Calculated properties

In2AlSb3 in Pmmn, (100) surface, 7.5 Å film by PET-MAD-S 1.6 (machine-learned potential) -> surface energy 0.43 J/m2
(101)-oriented Pd<sub>5</sub>Zn<sub>4</sub>Zr surface in P4/mmm, slab thickness = 11.8 Å by BEEF-vdW (remark: doubtful: it includes the strain energy of another functional's geometry) -> surface energy 1.45 J/m2